Simulation summary

Q: What does B2GP-PLYP-D3(BJ)//ωB97X-D3(BJ) give for the gas-phase dissociative electron attachment e⁻ + Ta(NMe2) → Ta⁻ + NMe2 (remark: not checked against measurements; spin-contaminated; an atom's spin-orbit lowering may be too small)?
A: The thermochemical threshold Eth(0 K) is 3.82 eV.

Task: estimate the ωB97M-V//ωB97X-D3(BJ) result for the reaction SeH(NH2)(g) + e⁻ → SeH(g) + NH2⁻(g) (remark: not checked against measurements).
Answer: thermochemical threshold Eth(0 K) 1.65 eV